Calculated properties

formula & space group & system & functional & remark & result \\
\hline
SnSSe & P3m1 & Br substitutional on S (site 1 of 5), 20% Br doping & GGA-PBE & - & theoretical energy gap between occupied and unoccupied states 0.000 eV \\
GeSiC2 & P3m1 & neutral H interstitial, 36-atom cell & HSE06@PBE & doubtful & theoretical energy gap between occupied and unoccupied states 0.812 eV \\
ordered Sn$_{0.25}$Ge$_{0.75}$ & P3m1 & P substitutional on Ge (site 3 of 9), on 1 of 27 sublattice sites & GGA-PBE & - & theoretical energy gap between occupied and unoccupied states 0.000 eV \\
InGa2As3 & P1 & neutral Ga interstitial, 24-atom cell & r²SCAN & - & theoretical energy gap between occupied and unoccupied states 0.000 eV \\
willemite-II silicon nitride & I-43d & neutral interstitial N, 28 atoms per supercell & B3LYP & - & theoretical energy gap between occupied and unoccupied states 2.469 eV; total spin moment m$_s$ of the cell 1 μB; largest atomic spin magnetic moment 0.337 μB \\
In$_5$AlAs$_6$ & P1 & Pb substitutional on In (site 2 of 5), on 1 of 10 sublattice sites & GGA-PBEsol & - & theoretical energy gap between occupied and unoccupied states 0.000 eV \\
cinnabar mercury telluride & - & I substitutional on Te, on 1 of 12 sublattice sites & PBE+D4 & - & theoretical energy gap between occupied and unoccupied states 0.000 eV \\
PdSeS & P2$_1$/c & - & r²SCAN & - & theoretical energy gap between occupied and unoccupied states 0.165 eV \\
In$_2$Al$_3$SbAs$_4$ & P1 & neutral Sb-on-Al antisite defect (site 1 of 3), 30 atoms per supercell & PW91 & doubtful & theoretical energy gap between occupied and unoccupied states 0.261 eV \\
sinoite (disilicon dinitride oxide) & - & Sb substitutional on Si, on 1 of 12 sublattice sites & PBE0@PBE & - & theoretical energy gap between occupied and unoccupied states 2.332 eV; total spin moment m$_s$ of the cell 1 μB; largest atomic spin magnetic moment 0.193 μB \\
NaLiSbNbO$_6$ & R3 & Ti substitutional on Sb, on 1 of 4 sublattice sites & PBE0 & - & theoretical energy gap between occupied and unoccupied states 0.000 eV \\
rock-salt magnesium telluride & - & neutral Mg monovacancy, 54 atoms per supercell & PBE+D3 & - & theoretical energy gap between occupied and unoccupied states 0.000 eV \\
In$_2$GaAlSb$_4$ & Pm & - & r²SCAN & - & theoretical energy gap between occupied and unoccupied states 0.027 eV \\
In$_2$Ga$_3$AlP$_6$ & Cm & Si substitutional on P (site 6 of 6), 16.7% Si doping & r²SCAN & - & theoretical energy gap between occupied and unoccupied states 0.000 eV \\
AlBN$_2$ & P3m1 & neutral Al-on-B antisite defect, (0001)-oriented, in-plane biaxial strain of -1%, supercell size 36 atoms & PBE0@PBE & - & theoretical energy gap between occupied and unoccupied states 6.118 eV \\
cesium triiodide (CsI$_3$) & Pnma & - & HSEsol & - & theoretical energy gap between occupied and unoccupied states 2.716 eV \\